Simulation summary

H2O2 oxidation of the Si–H bond in Si(OSiH3)2(SiH3)-H in water in the presence of HF (cluster model of native oxide on Si), stepwise oxidation by 1 molar preassociated etchant with 3 added explicit waters; r2SCAN-D4/SMD//B3LYP-D4 (remark: this method missed its lab check; in ωB97M-V/SMD it lies below a neighboring minimum, so is no barrier from that side); Gibbs free energy of the first transition state (Si-O bond formation and H transfer) relative to the separated reactants at 25 °C 56.6 kJ/mol
Si–Si bond oxidation by ClO⁻ in water at a Si(OH)F-Si edge site of the H-capped Si10 cage cluster modeling Si(100), 1 M etchant, +3 explicit H2O, multi-step oxidation; r2SCAN-D4/SMD//B3LYP-D4 (remark: this method missed its lab check; no saddle was found, so a constrained structure stands in for it); Gibbs energy of activation Δ‡G for TS1 measured from the isolated reactants (formation of the Si-O bond, 25 °C) 24.6 kJ/mol